Task: estimate the r²SCAN result for Si-doped MgZnO2 (Pmc2₁) with 3.12% of the Zn sites replaced by Si (6.6×10²⁰ cm⁻³) (ordered alloy, periodic dopants in charge state q = 0, undoped lattice parameters from r2SCAN) (remark: the same calculation in HSE06 missed its lab check).
Answer: change in the electron optical mass on including SOC (rigid bands of the undoped host filled with as many electrons) 0.0 %

Q: What does r²SCAN give for hexagonal ZnO (P63mc) with Ti substituting for 6.25% of the Zn atoms (2.6×10²¹ cm⁻³) (periodic array of neutral dopants, at the undoped r2SCAN lattice, site symmetry m) (remark: the same calculation in HSE06 missed its lab check; another form is close in energy, and other methods may prefer it)?
A: The change in the electron optical mass on including SOC (rigid bands of the undoped host filled with as many electrons) is 0.0 %.

Q: What does r²SCAN give for Zn2SnO4 (P4122):Zr_Zn 6.25%, 1.5×10²¹ cm⁻³ (supercell with periodic neutral dopants, first shell 6 O, lattice vectors of the undoped host (r2SCAN), local symmetry 2) (remark: the same calculation in HSE06 missed its lab check; another form is close in energy, and other methods may prefer it)?
A: The change in the electron optical mass on including SOC (rigid bands of the undoped host filled with as many electrons) is 0.0 %.

Q: What does r²SCAN give for heavily doped AlAs (F-43m) with 1.56% substitution of As by S ([S] = 3.4×10²⁰ cm⁻³) (periodic charge-neutral doping, pristine r2SCAN lattice constants) (remark: the same calculation in HSE06 missed its lab check)?
A: The change in the electron optical mass on including SOC (rigid bands of the undoped host filled with as many electrons) is 0.0 %.

Task: estimate the r²SCAN result for heavily doped GaSb (F-43m) with 3.12% substitution of Ga by Hg ([Hg] = 5.5×10²⁰ cm⁻³) (periodic dopants (q = 0), undoped r2SCAN+rVV10 cell) (remark: the same calculation in HSE06 missed its lab check).
Answer: SOC correction to m*_opt for the undoped host with rigid bands filled to the same hole density 27 %

Q: What does r2SCAN on r2SCAN+rVV10 geometries give for 2H-MoSe2 (P63/mmc) with I on 2.08% of the Se sites (6.7×10²⁰ cm⁻³) (bulk layered crystal, periodic array of neutral dopants, at the undoped r2SCAN+rVV10 lattice) (remark: the same calculation in HSE06 missed its lab check)?
A: The change in the electron optical mass on including SOC (rigid bands of the undoped host filled with as many electrons) is 0.0 %.

Task: estimate the r²SCAN result for Ta-doped β-Ga2O3 (C2/m, 8.33% of Ga sites substituted, 3.2×10²¹ cm⁻³) (dopants neutral and periodically repeated, 6-fold coordinated by O, cell held at the undoped r2SCAN lattice, Wyckoff site symmetry m) (remark: the same calculation in HSE06 missed its lab check; dopant states pin the Fermi level, so the carrier count is an estimate).
Answer: change in the electron optical mass on including SOC (rigid bands of the undoped host filled with as many electrons) 0.0 %

Task: estimate the r²SCAN result for Se-doped AlP (F-43m, 6.25% of P sites substituted, 1.5×10²¹ cm⁻³) (periodic charge-neutral doping, pristine r2SCAN lattice constants) (remark: the same calculation in HSE06 missed its lab check).
Answer: change in the electron optical mass on including SOC (rigid bands of the undoped host filled with as many electrons) 0.0 %

Task: estimate the r²SCAN result for GaAlAs2 (P-4m2) with Be on 6.25% of the Ga sites (6.8×10²⁰ cm⁻³) (ordered alloy, periodic array of neutral dopants, at the undoped r2SCAN lattice) (remark: the same calculation in HSE06 missed its lab check).
Answer: SOC correction to m*_opt for the undoped host with rigid bands filled to the same hole density 23 %

Task: estimate the r²SCAN result for diamond (Fd-3m) with Sb_C defects at a concentration of 5.5×10²¹ cm⁻³ (site fraction 3.12%) (periodic charge-neutral doping, pristine r2SCAN lattice constants) (remark: the same calculation in HSE06 missed its lab check).
Answer: change in the electron optical mass on including SOC (rigid bands of the undoped host filled with as many electrons) 0.0 %

Q: What does r²SCAN give for heavily doped ZnSe (F-43m) with 3.12% substitution of Zn by Al ([Al] = 6.9×10²⁰ cm⁻³) (periodic charge-neutral doping, pristine r2SCAN lattice constants) (remark: the same calculation in HSE06 missed its lab check)?
A: The change in the electron optical mass on including SOC (rigid bands of the undoped host filled with as many electrons) is 0.0 %.

Task: estimate the r²SCAN result for ZnSe (F-43m) with As on 3.12% of the Se sites (6.9×10²⁰ cm⁻³) (periodic array of neutral dopants, at the undoped r2SCAN lattice) (remark: the same calculation in HSE06 missed its lab check).
Answer: SOC correction to m*_opt for the undoped host with rigid bands filled to the same hole density 22 %

Q: What does r²SCAN give for substitutionally Se-doped InAlP2 (P-4m2, 1.56% of P sites, 3.4×10²⁰ cm⁻³) (ordered alloy, periodic dopants in charge state q = 0, undoped lattice parameters from r2SCAN) (remark: the same calculation in HSE06 missed its lab check)?
A: The change in the electron optical mass on including SOC (rigid bands of the undoped host filled with as many electrons) is 2 %.